r2SCANh gives Hf3TiO8 (I-42m) a magnetic moment of 0.00 μB per atom.
r²SCAN predicts that C1 Cr2 La1 Si2 (P4/mmm, tetragonal) (spin-paired calculation) has a mass per unit volume of 5.94 g/cc, an E_coh of 5.00 eV/atom and a density of states at the Fermi level of 0.58 per eV per atom.